## Si(111) with every top Si atom bearing a single H, etch step (*Si)SiF3 + H2O2(g) → *Si(OH) + SiF3(OH)(g) (H2O2 breaking the last Si-Si back bond; once the site has reacted with 2 HF), 1.15 nm² cell
RPBE//r2SCAN+rVV10 results
remark: not checked against measurements
reactant adsorption energy before reaction (negative means binding): 0.08 eV
reaction energy from the separated reactants to the separated products: -5.05 eV
reaction energy with products still adsorbed, relative to the separated reactants: -4.96 eV
E_des(product): -0.09 eV

## α-cristobalite SiO2(101) with 4.9 single silanols per nm², etch step (*O)2SnF2 + HF(g) → (*O)SnF3···*OH (HF adding across the Sn-O back bond; once the site has reacted with 1 HF; Sn in place of the reacting Si atom; the site also has a dative bond to *OH), 1.63 nm² cell
HSE06-D3(BJ)//r2SCAN+rVV10 results
remark: not checked against measurements
E_ads of the reactant (negative if bound): -0.52 eV
energy of reaction (infinitely separated reactants to product): -0.61 eV
reaction energy from separated reactants to product at the most favorable site found: -0.71 eV